compound & symmetry & case & functional & remark & result & experiment \\
\hline
CO & Pnma & at 0.5 GPa & SCAN0 & doubtful: the result may owe much to the strain of another method's geometry & optical transition energy (median) 14.02 eV & - \\
ramsdellite-type TiO$_2$ & - & - & MGGAC & - & calculated direct band gap 3.310 eV & TiO2 (anatase, I41/amd): smallest direct gap 3.5 eV \\
TaZn$_7$ & No. 225 & - & PET-OMAD-S (machine-learned potential) & - & longitudinal wave speed c$_L$ in a polycrystal 4.238 km s⁻¹; transverse sound velocity v$_t$ of the polycrystalline aggregate 2.092 km s⁻¹; Debye temperature derived from elastic moduli 286.7 K & - \\
TlKIn$_2$O$_2$ & No. 8 & under 8 GPa pressure & HSE06 & - & calculated VBM–CBM gap 0.00 eV & - \\
TaWIr$_6$ & No. 187 & (0001) biaxial strain, ε = -1% & SevenNet-0 (machine-learned potential) & - & volume per atom 14.9 A^3/atom & - \\
RbKCdO$_2$ & No. 107 & (001) biaxial strain, ε = +1.5% & PBEsol+D3(BJ) & - & electron effective mass 0.67 m_e & - \\
Fe$_4$Co$_3$Pd & No. 139 & - & MACE-MPA-0 (machine-learned potential) & doubtful: it relaxed to a cell whose proportions differ from the given one's by over 8% & volume per atom 12.3 A^3/atom & - \\
ordered Cd$_{0.125}$Mg$_{0.875}$O & No. 156 & - & r2SCAN & - & density ρ 3.460 g cm⁻³; avg. NN distance r$_{NN}$ 1.982 angstrom; unit cell dimension a 3.301 angstrom; c-axis length 20.88 angstrom; mean distance d$_{avg}$ of the 4 nearest atoms from the Mg site 1.981 angstrom & - \\
CrFe$_2$Ni$_5$ & No. 139 & (001) biaxial strain, ε = -3% & SevenNet-0 (machine-learned potential) & - & strain-induced change in total energy 11.46 meV per atom; average in-plane normal stress (+ tensile, − compressive) -6.055 GPa & - \\
CGe11Si2 & R3m & - & r2SCAN & - & density ρ 4.922 g cm⁻³; avg. NN distance r$_{NN}$ 2.338 angstrom; unit cell dimension a 3.896 angstrom; c-axis length 66.78 angstrom; mean distance d$_{avg}$ of the 4 nearest atoms from the C site 2.237 angstrom & - \\
OsRuRh$_8$ & No. 10 & (100) biaxial strain, ε = -2% & PBEsol & doubtful: the average over energy may be far from the value at the Fermi level itself, and can even change the other way & density of states within about 0.2 eV of the Fermi energy 1.105 states/eV per atom & - \\
CuFeBi & No. 129 & - & PET-OMat-S (machine-learned potential) & - & G$_{VRH}$ 26.72 GPa; polycrystalline Young's modulus (Hill) 71.08 GPa; elastic modulus C$_{11}$ 112.8 GPa; elastic modulus C$_{12}$ 82.00 GPa; elastic modulus C$_{13}$ 53.67 GPa; elastic modulus C$_{33}$ 68.11 GPa & - \\